Simulation summary

Within r²SCAN+U, Cr1 Na2 O3 (space group Fddd) is found to have a net spin moment of 0.0 μ_B/atom.
Within r²SCAN+rVV10, NaNi2S3 (space group P-3m1) is found to have a net spin moment of 0.0 μ_B/atom.
Cr3 S6 Sc1 (space group R-3) was studied in r²SCAN+rVV10, where its net spin moment equals 0.0 μ_B/atom.
Na5LiAs2 (space group P-6m2) was studied in GGA-PBE, where its net spin moment equals 0.0 μ_B/atom.
Within r²SCAN, La2 Mo1 O6 (space group P2$_{1}$/c) is found to have a net spin moment of 0.0 μ_B/atom.
Within r²SCAN+D4, C2 F6 S1 (space group P2$_{1}$/m) is found to have a net spin moment of 0.0 μ_B/atom.
Within GGA-PBE, Mg1 O6 Re1 Sr2 (space group C2/m) is found to have a net spin moment of 0.1 μ_B/atom.
Ag2 Ir4 Li3 Tc3 (space group P-6m2) was studied in r²SCAN, where its net spin moment equals 0.0 μ_B/atom.
Li2Ag2Sn (space group R3m) was studied in r²SCAN, where its net spin moment equals 0.0 μ_B/atom.
Ag1 Fe4 Li1 O8 (space group R3m) was studied in r²SCAN, where its net spin moment equals 0.9 μ_B/atom.
Li2 O3 Re1 (space group C2/m) was studied in r²SCAN, where its net spin moment equals 0.0 μ_B/atom.
Within GGA-PBE, TiHgB (space group P-3m1) is found to have a net spin moment of 0.0 μ_B/atom.
Within r²SCAN+rVV10, As3 Hf2 P1 S4 (space group R3m) is found to have a net spin moment of 0.0 μ_B/atom.
Within GGA-PBE, Co1 Nb6 Rh1 (space group Pm-3) is found to have a net spin moment of 0.0 μ_B/atom.
Pd3H2 (space group P-3m1) was studied in GGA-PBEsol, where its net spin moment equals 0.0 μ_B/atom.
Within r²SCAN, B3 Re1 W2 (space group Cmcm) is found to have a net spin moment of 0.0 μ_B/atom.
Within r²SCAN, Li3 O4 V1 (space group Cmcm) is found to have a net spin moment of 0.0 μ_B/atom.
Within GGA-PBE, Eu2 K3 O6 Ta1 (space group C2/m) is found to have a net spin moment of 1.2 μ_B/atom.
Ba2 F6 Li1 Na1 (space group P-3m1) was studied in r²SCAN, where its net spin moment equals 0.0 μ_B/atom.
Within r²SCAN+rVV10, Cl6 Cs2 Pd1 (space group I4/mmm) is found to have a net spin moment of 0.0 μ_B/atom.
Cs2 Mg1 Se4 Si1 (space group I-42m) was studied in r²SCAN+rVV10, where its net spin moment equals 0.0 μ_B/atom.
RbLiSi2O5 (space group P21) was studied in r²SCAN, where its net spin moment equals 0.0 μ_B/atom.
Within r²SCAN, B2 Mg2 Rh1 (space group Cmmm) is found to have a net spin moment of 0.0 μ_B/atom.
Fe1 La1 Li1 O8 Sr3 (space group Amm2) was studied in r²SCAN+U, where its net spin moment equals 0.3 μ_B/atom.